Q: What does r²SCAN and r²SCAN+rVV10 give for Cs1 Se3 Y1 Zn1 (Cmcm)?
A: The electronic permittivity is 5.04, the ionic permittivity is 5.19, the refractive index is 2.24, the birefringence is 0.304, the reflectance below the gap is 0.147 and the electronic polarisability is 24.3 Å³ per formula unit.

Q: What does HSE06 give for La1 O6 Sr2 Ta1 (P2₁/c)?
A: The electronic permittivity is 3.88, the refractive index is 1.97, the birefringence is 0.018, the reflectance below the gap is 0.107 and the electronic polarisability is 17.6 Å³ per formula unit.

Task: estimate the HSE06 result for MgSnN2 (Pna21).
Answer: electronic permittivity 5.18, refractive index 2.28, birefringence 0.066, reflectance below the gap 0.152 and electronic polarisability 7.74 Å³ per formula unit

Task: estimate the r2SCAN result for S2 Sc2 Se1 (Immm).
Answer: electronic permittivity 7.62, ionic permittivity 10.9, refractive index 2.76, birefringence 0.217, reflectance below the gap 0.219 and electronic polarisability 18.8 Å³ per formula unit

Task: estimate the r2SCAN result for O5 Ta2 (C2/m).
Answer: electronic permittivity 4.70, ionic permittivity 32.6, refractive index 2.17, birefringence 0.278, reflectance below the gap 0.136 and electronic polarisability 12.7 Å³ per formula unit
Experiment gives O5 Ta2 (phase not stated) an electronic permittivity of 4.84 (from refractive index squared) and a refractive index of 2.24 (single crystal, at 514.5 nm).

Q: What does HSE06 give for Ba1 Ge2 S5 (Fd-3m)?
A: The electronic permittivity is 4.56, the refractive index is 2.14, the birefringence is 0.000, the reflectance below the gap is 0.131 and the electronic polarisability is 27.0 Å³ per formula unit.

Q: What does r2SCAN give for γ-Li₃VO₄?
A: The electronic permittivity is 3.00, the ionic permittivity is 3.58, the refractive index is 1.73, the birefringence is 0.044, the reflectance below the gap is 0.072 and the electronic polarisability is 8.19 Å³ per formula unit.

Q: What does r²SCAN+U+rVV10 and HSE06 give for MnPO3F·2H2O (P-1)?
A: The electronic permittivity is 2.46, the ionic permittivity is 3.51, the refractive index is 1.57, the birefringence is 0.062, the reflectance below the gap is 0.049 and the electronic polarisability is 8.65 Å³ per formula unit.

Q: What does r2SCAN give for Cu3VTeS3 (R3m)?
A: The electronic permittivity is 7.78, the ionic permittivity is 0.42, the refractive index is 2.79, the birefringence is 0.056, the reflectance below the gap is 0.223 and the electronic polarisability is 27.6 Å³ per formula unit.

Q: What does HSE06 give for Al1 Ba1 H1 Si1 (P3m1)?
A: The electronic permittivity is 11.5, the refractive index is 3.39, the birefringence is 0.357, the reflectance below the gap is 0.296 and the electronic polarisability is 15.8 Å³ per formula unit.

Q: What does HSE06 give for Ge2 Mg1 Se3 (Immm)?
A: The electronic permittivity is 19.4, the refractive index is 4.41, the birefringence is 1.095, the reflectance below the gap is 0.397 and the electronic polarisability is 26.9 Å³ per formula unit.

Task: estimate the HSE06 result for Cu2BeSiS4 (I-42m).
Answer: electronic permittivity 5.92, refractive index 2.43, birefringence 0.104, reflectance below the gap 0.174 and electronic polarisability 19.7 Å³ per formula unit